According to PET-OMat-S (machine-learned potential), Sc$_2$RuIrZn$_2$ in Pm has a cell volume per atom of 16.2 Å3/atom.
At the rVV10 level, MnPdO$_4$ in C2/m (remark: not the ground state; doubtful) shows a m$_e$* of 2.22 mₑ.
According to HSE06, La4Fe2AlGaC2 in I4/mmm (remark: doubtful) has a K$_0$ of 72 GPa.
According to HISS, the neutral aluminum vacancy (VAl) in W$_5$AlN$_6$ in P3m1 (48-atom host supercell) has a density of states within about 0.4 eV of the Fermi energy of 0.414 states/eV per atom.
At the r²SCAN level, the neutral indium vacancy (VIn) (site 2 of 8) in ordered InAs$_{0.375}$Sb$_{0.625}$ in R3m (48-atom host supercell) (remark: doubtful: the moment doesn't fit the electron count, so bands are partly filled on this k-mesh) shows a calculated energy separation between the highest filled and lowest empty states of 0.000 eV.
According to r²SCAN, a lanthanum atom occupying an yttrium lattice site (LaY) in YCu$_2$BiO$_2$Se$_2$ in P4mm (1 out of 4) has a substitution energy E$_{sub}$ of -0.04 eV.
According to HSE06, Mn$_5$ZnGa$_4$(101) surface in P4/mmm (7.9 Å slab) (remark: doubtful: it includes the strain energy of another functional's geometry) has a surface formation energy of 0.98 J/m^2.
At the mBEEF level, a neutral Nb-on-W antisite in TiNbW2Al12 in Pmmm (32-atom cell, from the pure elements) (remark: doubtful: it includes the strain energy of another functional's geometry) shows a defect formation enthalpy ΔH$_f$ of -1.36 eV.
According to PBEsol, CaAg$_2$Ga in R$\bar{3}$m has a density of states within about 0.2 eV of the Fermi energy of 0.375 states/eV per atom, an average electron speed at the Fermi level of 8.632 10⁵ m/s, a Hill-averaged shear modulus G$_H$ of 23.60 GPa, a Young's modulus (Voigt–Reuss–Hill average) of 60.03 GPa, a C$_{11}$ of 126.1 GPa and a C$_{12}$ of 51.82 GPa.
According to r²SCAN, a neutral aluminum antisite on the titanium site (AlTi) in ScTiAl$_6$ in P4/mmm (vs. pure elements, 64 atoms/cell) has a defect formation enthalpy ΔH$_f$ of 2.08 eV.
At the HSE06 level, a gold atom occupying an iridium lattice site (AuIr) in MgScIrNi in F$\bar{4}$3m (1 out of 8) shows a density of states within about 0.4 eV of the Fermi energy of 0.370 states/eV per atom.
According to optB88-vdW, a barium atom occupying a magnesium lattice site (BaMg) in MgRh$_2$ in Fd$\bar{3}$m (1 out of 8) (remark: doubtful: it includes the strain energy of another functional's geometry) has a substitution energy E$_{sub}$ of 0.89 eV.
At the r²SCAN level, a neutral Rh-on-Au antisite (5-fold site) in La2RhAu3Zn4 in P-4m2 (30-atom cell) shows an average outward displacement of the defect's nearest neighbors of -0.113 Å and a maximum host-atom displacement of 0.192 Å.
According to HSE06, the (11-20) surface of SrIr2CuGa4 in R-3m (6.3 Å film) (remark: doubtful: it includes the strain energy of another functional's geometry) has a surface formation energy of 1.03 J/m^2.
According to SevenNet-0 (machine-learned potential), Ga substituting for B (next to 5 B and 1 C) in B13C2 in R-3m (1 in 52) has a substitution energy E$_{sub}$ of 1.84 eV.
According to r²SCAN, a tungsten atom occupying a zirconium lattice site (WZr) in cubic Laves phase ZrCr$_2$ (1 out of 8) has a substitution energy E$_{sub}$ of 0.20 eV.